[r2SCAN+rVV10 with HSE06 band edges] ZrS3(001) [P2_1/m] on a CdZnTe2(112) [P-4m2] [zincblende (110)] substrate: valence band lineup (ZrS3 measured from CdZnTe2) = -1.28 eV, conduction band lineup (ZrS3 measured from CdZnTe2) = -0.84 eV
[r2SCAN+rVV10 with HSE06 band edges] GaSe(0001) [P6_3/mmc] on a GdVO4(100) [I4_1/amd] substrate (remark: 4f levels left out): valence band lineup (GaSe measured from GdVO4) = 3.02 eV, conduction band lineup (GaSe measured from GdVO4) = 0.35 eV
[r2SCAN+rVV10 with HSE06 band edges] CuSbS2(001) [Pnma] on a GeTe(111) [Fm-3m] substrate: valence band lineup (CuSbS2 measured from GeTe) = -0.88 eV, conduction band lineup (CuSbS2 measured from GeTe) = 0.48 eV
[r2SCAN+rVV10 with HSE06 band edges] AsS2(100) [P2_1] on an Al2O3(0001) [R-3c] substrate: valence band lineup (AsS2 measured from Al2O3) = 1.70 eV, conduction band lineup (AsS2 measured from Al2O3) = -4.45 eV
[r2SCAN+rVV10 with HSE06 band edges] GaSb(110) [F-43m] on a Si3N4(11-20) [P6_3/m] substrate: valence band lineup (GaSb measured from Si3N4) = 3.10 eV, conduction band lineup (GaSb measured from Si3N4) = -2.07 eV
[r2SCAN+rVV10 with HSE06 band edges] BaSe(100) [Fm-3m] on a SiO2(001) [I-42d] substrate: valence band lineup (BaSe measured from SiO2) = 3.26 eV, conduction band lineup (BaSe measured from SiO2) = -1.90 eV
[r2SCAN+rVV10 with HSE06 band edges] Pbca PdS2(001) on Ibam Na3AgO2(001): valence band lineup (PdS2 measured from Na3AgO2) = -0.34 eV, conduction band lineup (PdS2 measured from Na3AgO2) = -1.73 eV
[r2SCAN+rVV10 with HSE06 band edges] AgAlSe2(101) [I-42d] on an AlP(100) [F-43m] substrate: valence band lineup (AgAlSe2 measured from AlP) = -0.21 eV, conduction band lineup (AgAlSe2 measured from AlP) = -0.16 eV